{"compound": "the aqueous cleavage of the Si-O bond of Si(OH)2-O in the ring Si(OH)2O(SiH2O)4 (a cluster model of SiO2) by HF with H3PO4", "system": "3 further explicit waters, etchant at 1 mol/L, its parts already together, associative path", "method": "r2SCAN-D4/SMD//B3LYP-D4", "remark": "this method missed its lab check", "Gibbs free energy of the reactant complex relative to the separated reactants at 25 °C [kJ mol⁻¹]": 0.1, "Gibbs free energy of the first transition state (Si-F bond formation and H transfer) relative to the separated reactants at 25 °C [kJ mol⁻¹]": 36.5, "ΔG for forming the first intermediate, an adduct, from the separate reactants at 25 °C [kJ mol⁻¹]": 19.0, "relative free energy at 25 °C of the adduct formed as the second intermediate, with the sum of the isolated reactants set to zero [kJ mol⁻¹]": 25.9, "ΔG‡ for Si-O bond cleavage via TS3 measured from the separated reactants at 25 °C [kJ mol⁻¹]": 32.5, "relative Gibbs energy of the post-reaction complex (25 °C, separated reactants as zero) [kJ mol⁻¹]": 1.9}
{"compound": "the aqueous cleavage of the Si-Cl bond of Si(SiH3)3-Cl (a cluster model of silicon after a halogen's etch) by OH⁻", "system": "6 further explicit waters, etchant at 1 mol/L, direct path with no adduct", "method": "ωB97M-V/SMD//B3LYP-D4", "remark": "this method missed its lab check", "Gibbs free energy of the reactant complex relative to the separated reactants at 25 °C [kJ mol⁻¹]": 23.7, "relative Gibbs energy of the post-reaction complex (25 °C, separated reactants as zero) [kJ mol⁻¹]": -76.8}
{"compound": "Si(CH₃)₂-O Si-O bond of the ring Si(CH₃)₂O(SiH₂O) (a low-k organosilicate cluster model) cleaved by HF₂⁻ in water", "system": "1 M etchant, 3 more waters treated explicitly, associative channel", "method": "ωB97M-V/C-PCM//B3LYP-D4", "remark": "this method missed its lab check", "Gibbs free energy of the reactant complex relative to the separated reactants at 25 °C [kJ mol⁻¹]": 34.1, "Gibbs free energy of the first transition state (Si-F bond formation and H transfer) relative to the separated reactants at 25 °C [kJ mol⁻¹]": 36.1, "ΔGIM relative to the sum of the isolated reactants (adduct intermediate, T = 25 °C) [kJ mol⁻¹]": 12.3, "relative Gibbs energy of the post-reaction complex (25 °C, separated reactants as zero) [kJ mol⁻¹]": -75.0}
{"compound": "aqueous cleavage of the Ge-S bond of Ge(OH)3-SGeH3 (a cluster model of sulfur-passivated germanium) by HF", "system": "1 M etchant, 3 more waters treated explicitly, associative channel", "method": "r2SCAN-D4/SMD//B3LYP-D4", "remark": "this method missed its lab check", "Gibbs free energy of the reactant complex relative to the separated reactants at 25 °C [kJ mol⁻¹]": 13.7, "Gibbs free energy of the first transition state (Ge-F bond formation and H transfer) relative to the separated reactants at 25 °C [kJ mol⁻¹]": 38.3, "ΔG for forming the first intermediate, an adduct, from the separate reactants at 25 °C [kJ mol⁻¹]": 16.1, "free energy of the hydrogen-transfer transition state TS2 with respect to the isolated reactants at 25 °C [kJ mol⁻¹]": 55.0, "relative free energy at 25 °C of the adduct formed as the second intermediate, with the sum of the isolated reactants set to zero [kJ mol⁻¹]": 54.5}
{"compound": "the aqueous cleavage of the Si-Si bond of Si(SiH3)3-SiH3 (a cluster model of silicon) by HF with H3O⁺", "system": "3 further explicit waters, etchant at 1 mol/L, its parts already together, direct path with no adduct", "method": "LC-ωPBE-D3(BJ)/SMD//B3LYP-D4", "remark": "this method missed its lab check", "Gibbs free energy of the reactant complex relative to the separated reactants at 25 °C [kJ mol⁻¹]": 30.9, "transition-state free energy relative to infinitely separated reactants at 25 °C (Si–F bond forms as Si–Si bond breaks, with 3 H transfers) [kJ mol⁻¹]": 186.5, "relative Gibbs energy of the post-reaction complex (25 °C, separated reactants as zero) [kJ mol⁻¹]": -14.1}
{"compound": "OH⁻/N(CH₃)₄⁺ etching of the Ge-H bond of the Ge(SiH₃)₃-H cluster (model for SiGe) in water", "system": "3 extra explicit H2O, [preassociated etchant] = 1 M, direct route, no adduct", "method": "ωB97M-V/C-PCM//B3LYP-D4", "remark": "this method missed its lab check", "Gibbs free energy of the reactant complex relative to the separated reactants at 25 °C [kJ mol⁻¹]": 42.4, "relative free energy of the post-cleavage intermediate carrying a new group on its center (25 °C, sum of isolated reactants set to zero) [kJ mol⁻¹]": 113.9, "relative Gibbs energy of the post-reaction complex (25 °C, separated reactants as zero) [kJ mol⁻¹]": 19.8}
{"compound": "aqueous cleavage of the Si-O bond of Si(OH)3-OB(OH)3⁻ (a cluster model of borosilicate glass) by water (helped by NH3)", "system": "1 M etchant, 3 more waters treated explicitly, associative channel", "method": "ωB97M-V/C-PCM//B3LYP-D4", "remark": "this method missed its lab check", "Gibbs free energy of the reactant complex relative to the separated reactants at 25 °C [kJ mol⁻¹]": 26.5, "Gibbs free energy of the first transition state (Si-O bond formation and H transfer) relative to the separated reactants at 25 °C [kJ mol⁻¹]": 68.1, "ΔG for forming the first intermediate, an adduct, from the separate reactants at 25 °C [kJ mol⁻¹]": 60.5, "relative free energy at 25 °C of the adduct formed as the second intermediate, with the sum of the isolated reactants set to zero [kJ mol⁻¹]": 37.6, "ΔG‡ for Si-O bond cleavage via TS3 measured from the separated reactants at 25 °C [kJ mol⁻¹]": 41.4, "relative Gibbs energy of the post-reaction complex (25 °C, separated reactants as zero) [kJ mol⁻¹]": 20.4}
{"compound": "cleavage of the Si-C bond in Si(OH)₃-C₆H₅ by aqueous OH⁻, a cluster model for as-deposited and plasma-treated low-k dielectrics", "system": "1 M etchant, 3 more waters treated explicitly, associative channel", "method": "r2SCAN-D4/SMD//B3LYP-D4", "remark": "this method missed its lab check", "Gibbs free energy of the reactant complex relative to the separated reactants at 25 °C [kJ mol⁻¹]": -16.8, "Gibbs free energy of the first transition state (Si-O bond formation) relative to the separated reactants at 25 °C [kJ mol⁻¹]": 34.3, "ΔGIM relative to the sum of the isolated reactants (adduct intermediate, T = 25 °C) [kJ mol⁻¹]": 20.4, "free energy of the second transition state (Si–C bond breaking and hydrogen transfer) relative to the isolated reactants at 25 °C [kJ mol⁻¹]": 101.8, "relative Gibbs energy of the post-reaction complex (25 °C, separated reactants as zero) [kJ mol⁻¹]": -114.1}
{"compound": "the aqueous cleavage of the Si-N bond of Si(NH2)F2-N(SiH3)2 (a cluster model of silicon nitride) by HF with HCl", "system": "3 further explicit waters, etchant at 1 mol/L, its parts already together, associative path", "method": "ωB97M-V/SMD//B3LYP-D4", "remark": "this method missed its lab check", "Gibbs free energy of the reactant complex relative to the separated reactants at 25 °C [kJ mol⁻¹]": 13.3, "ΔG for forming the first intermediate, an adduct, from the separate reactants at 25 °C [kJ mol⁻¹]": -39.0, "free energy of the Si–O bond-forming/H-transfer transition state TS2 at 25 °C relative to the reactants at infinite separation [kJ mol⁻¹]": -34.6, "relative free energy at 25 °C of the adduct formed as the second intermediate, with the sum of the isolated reactants set to zero [kJ mol⁻¹]": -40.9, "Gibbs energy ΔG at 25 °C of the third intermediate (an adduct) referenced to infinitely separated reactants [kJ mol⁻¹]": -93.1, "relative Gibbs energy of TS4 (hydrogen transfer, 25 °C, separated reactants taken as zero) [kJ mol⁻¹]": -72.0}
{"compound": "the aqueous oxidation of the Ge-Ge bond of Ge(GeH3)2(OH)-GeH3 (a cluster model of germanium) by peracetic acid with HF", "system": "3 further explicit waters, etchant at 1 mol/L, its parts already together, multistep oxidation", "method": "ωB97M-V/SMD//B3LYP-D4", "remark": "this method missed its lab check", "Gibbs free energy of the reactant complex relative to the separated reactants at 25 °C [kJ mol⁻¹]": 12.0, "ΔGIM relative to the sum of the isolated reactants (adduct intermediate, T = 25 °C) [kJ mol⁻¹]": 15.0, "relative Gibbs energy of the post-reaction complex (25 °C, separated reactants as zero) [kJ mol⁻¹]": -359.1}
{"compound": "aqueous cleavage of the In-O bond of In(OH)2(H2O)-OSn(OH)3 (a cluster model of an oxide of In, Ga, Zn or Sn, such as IGZO or ITO) by oxalic acid", "system": "with 3 extra explicit water molecules and 1 M etchant, route where the new group first attaches to the metal", "method": "r2SCAN-D4/SMD//B3LYP-D4", "remark": "this method missed its lab check; includes the metal's uptake of water; the metal may hold too few waters; forms with a further bridge, which can be much lower, were left out", "Gibbs free energy of the reactant complex relative to the separated reactants at 25 °C [kJ mol⁻¹]": -69.3, "Gibbs free energy of the first transition state (In-O bond formation) relative to the separated reactants at 25 °C [kJ mol⁻¹]": -39.0, "Gibbs free energy of the first intermediate (bond intact, new non-water ligand on the metal) relative to the separated reactants at 25 °C [kJ mol⁻¹]": -137.7, "G(INT2) − G(separated reactants) at 25 °C (bond intact, new non-aqua ligand on the metal) [kJ mol⁻¹]": -165.0, "relative Gibbs energy of the post-reaction complex (25 °C, separated reactants as zero) [kJ mol⁻¹]": -58.0}
{"compound": "aqueous cleavage of the Hf-O bond of Hf(OH)3-OZr(OH)3 (a cluster model of doped or mixed HfO2) by acid hydrolysis with H3O⁺", "system": "reactants plus 3 explicit H2O, etchant conc. 1 M, hydrolysis route", "method": "LC-ωPBE-D3(BJ)/SMD//B3LYP-D4", "remark": "this method missed its lab check; includes the metal's uptake of water; the metal may hold too few waters; forms with a further bridge, which can be much lower, were left out", "Gibbs free energy of the reactant complex relative to the separated reactants at 25 °C [kJ mol⁻¹]": -123.9, "activation free energy ΔG‡ for breaking the Hf-O bond at 25 °C (referenced to infinitely separated reactants) [kJ mol⁻¹]": -58.4}
{"compound": "the aqueous cleavage of the Si-Br bond of Si(SiH3)3-Br (a cluster model of silicon after a halogen's etch) by HF2⁻", "system": "6 further explicit waters, etchant at 1 mol/L, associative path", "method": "LC-ωPBE-D3(BJ)/SMD//B3LYP-D4", "remark": "this method missed its lab check", "Gibbs free energy of the reactant complex relative to the separated reactants at 25 °C [kJ mol⁻¹]": 25.4, "Gibbs free energy of the first transition state (Si-F bond formation) relative to the separated reactants at 25 °C [kJ mol⁻¹]": 29.0, "ΔGIM relative to the sum of the isolated reactants (adduct intermediate, T = 25 °C) [kJ mol⁻¹]": -7.1, "relative Gibbs energy of the post-reaction complex (25 °C, separated reactants as zero) [kJ mol⁻¹]": -17.5}
{"compound": "aqueous-phase Si–H hydrolysis of SiH₂(OH)-H by H2O", "system": "associative pathway in pure water, 3 extra explicit H2O", "method": "ωB97M-V/C-PCM//B3LYP-D4", "remark": "this method missed its lab check", "Gibbs free energy of the reactant complex relative to the separated reactants at 25 °C [kJ mol⁻¹]": 8.2, "ΔGIM relative to the sum of the isolated reactants (adduct intermediate, T = 25 °C) [kJ mol⁻¹]": 101.4, "ΔG(TS2, Si–H cleavage + H transfer) vs. separated reactants at 25 °C [kJ mol⁻¹]": 110.3, "relative Gibbs energy of the post-reaction complex (25 °C, separated reactants as zero) [kJ mol⁻¹]": -72.1}
{"compound": "the aqueous cleavage of the Nb-N bond of NbO(OH)2-NHNbO(OH)2 (a cluster model of the oxidised surface of a nitride of Nb) by HF", "system": "3 further explicit waters, etchant at 1 mol/L, a path on which the metal first binds the new group", "method": "r2SCAN-D4/SMD//B3LYP-D4", "remark": "this method missed its lab check; includes the metal's uptake of water; the metal may hold too few waters; forms with a further bridge, which can be much lower, were left out", "Gibbs free energy of the reactant complex relative to the separated reactants at 25 °C [kJ mol⁻¹]": -64.6, "Gibbs free energy of the first transition state (Nb-F bond formation) relative to the separated reactants at 25 °C [kJ mol⁻¹]": -54.3, "Gibbs free energy of the first intermediate (bond intact, new non-water ligand on the metal) relative to the separated reactants at 25 °C [kJ mol⁻¹]": -60.5, "G(INT2) − G(separated reactants) at 25 °C (bond intact, new non-aqua ligand on the metal) [kJ mol⁻¹]": -103.2, "Gibbs free energy of TS3 (Nb-N bond cleavage and H transfer) relative to the separated reactants at 25 °C [kJ mol⁻¹]": -75.5, "relative Gibbs energy of the post-reaction complex (25 °C, separated reactants as zero) [kJ mol⁻¹]": -154.0}
{"compound": "Ga–N bond breaking in Ga(OH)F(H₂O)-NHGa(OH)₂(H₂O) (GaN model cluster) by H₂O₂(aq) with its O–O bond retained", "system": "with 3 extra explicit water molecules and 1 M etchant, route where the new group first attaches to the metal", "method": "LC-ωPBE-D3(BJ)/SMD//B3LYP-D4", "remark": "this method missed its lab check; includes the metal's uptake of water; the metal may hold too few waters; forms with a further bridge, which can be much lower, were left out", "Gibbs free energy of the reactant complex relative to the separated reactants at 25 °C [kJ mol⁻¹]": 1.9, "Gibbs free energy of the first transition state (Ga-O bond formation and H transfer) relative to the separated reactants at 25 °C [kJ mol⁻¹]": 44.0, "relative Gibbs energy ΔG of the intermediate (bond uncleaved, incoming non-water group bound to the metal, 25 °C, separated reactants as zero) [kJ mol⁻¹]": 6.8, "free energy of the second transition state (Ga–N bond breaking) relative to the isolated reactants at 25 °C [kJ mol⁻¹]": 77.0, "relative Gibbs energy of the post-reaction complex (25 °C, separated reactants as zero) [kJ mol⁻¹]": -3.1}